Compound, Case, Functional, Remark, Result
"third transition state in the aqueous cleavage of the Si-Si bond of Si(OH)F-Si on an edge of a ten-atom cage cut from silicon and capped with H, as on a (100) face (a cluster model of silicon) by HF with H3O⁺", "3 further explicit waters, etchant at 1 mol/L, its parts already together, associative path; at this point: 2 H transfers", B3LYP-D4/C-PCM, -, Si–Si(leaving group) distance 4.101 Å; absolute value of the imaginary frequency 149 cm⁻¹
one F atom on free-standing monolayer h-BN with a vacancy cluster of one N and its three nearest neighbours, permeation TS, r²SCAN+rVV10, bonds of the sheet break open; within the noise, "3rd highest guest frequency from a partial Hessian with the sheet frozen, negative if imaginary -71 cm⁻¹"